Simulation summary

Q: What does r²SCAN+rVV10//rev-vdW-DF2 give for a layer of CH<sub>3</sub>O adsorbed on the molybdenum/silicon-terminated (110) face of tetragonal-phase MoSi<sub>2</sub> (1.25 nm² cell) (remark: not checked against measurements; the surface itself rearranges; may be far too high, as forms that rebuild the surface were set aside)?
A: The mean formation energy per adsorbate (12.0 per nm², against CH4(g), H2O(g) and H2(g)) is 1.00 eV.

Q: What does RPBE//rev-vdW-DF2 give for Br adatom overlayer on Al/Sc-terminated Al<sub>3</sub>Sc(111) (1.16 nm² cell) (remark: not checked against measurements)?
A: The mean formation energy per adsorbate (6.9 per nm², against Br2(g)) is -1.68 eV, the mean formation energy per adsorbate (7.7 per nm², against Br2(g)) is -1.59 eV and the mean formation energy per adsorbate (10.3 per nm², against Br2(g)) is -1.24 eV.